Calculated properties

## Nb4FeGa [P4/mcc, #124]
r2SCAN meta-GGA results
net magnetic moment: 0.00 μB/atom

## Rb3Sr2NpSe6 [C2/m]
r2SCAN+rVV10 results
net magnetic moment: 0.00 μB/atom

## Co21In2B6 [Fm-3m, #225]
r2SCAN meta-GGA results
net magnetic moment: 0.99 μB/atom

## La2AgPtO6 [C2/m]
r2SCAN meta-GGA results
net magnetic moment: 0.00 μB/atom

## Ti3Zn5 [Cmmm, #65]
r2SCAN meta-GGA results
net magnetic moment: 0.00 μB/atom

## Ag6CuCl12 [P-1, #2]
r2SCAN+U+rVV10 results
net magnetic moment: 0.05 μB/atom

## CeRuGeH2 [Cmcm, #63]
r2SCAN meta-GGA results
net magnetic moment: 0.17 μB/atom

## ZnNiF5 [P21/c]
r2SCAN+U results
net magnetic moment: 0.00 μB/atom

## CuMg31O32 [Pm-3m]
r2SCAN meta-GGA results
net magnetic moment: 0.02 μB/atom

## RbTl2Cu2F7 [I4/mmm]
r2SCAN+U results
net magnetic moment: 0.00 μB/atom

## SrAg2NpCl8 [P-1, #2]
r2SCAN+U results
net magnetic moment: 0.25 μB/atom

## Cu2NiGeTe4 [I-42m, #121]
r2SCAN+rVV10 results
net magnetic moment: 0.00 μB/atom